Computed values

## TS of Al–N bond cleavage by OH⁻ in water, for the Al(OH)2(H2O)–NH2 cluster model of AlN, 3 further explicit waters, etchant at 1 mol/L, hydrolysis; at this point: Al-N breaks
ωB97M-V/SMD//B3LYP-D4 results
bond order (Wiberg) of the Al–N linkage to the departing fragment: 0.15
IAO charge on the central Al atom: 1.46 e
charge of the departing N atom in the intrinsic atomic orbital basis: -0.83 e

## second activated complex formed as HBr splits the aluminum–nitrogen bond of Al(OH)2(H2O)-NHAl(OH)2(H2O) (a cluster mimicking AlN) in aqueous solution, 3 further explicit waters, etchant at 1 mol/L, its parts already together, a path on which the metal first binds the new group; at this point: Al-N breaks
ωB97M-V/SMD//B3LYP-D4 results
bond order (Wiberg) of the Al–N linkage to the departing fragment: 0.07
IAO charge on the central Al atom: 1.34 e
charge of the departing N atom in the intrinsic atomic orbital basis: -1.08 e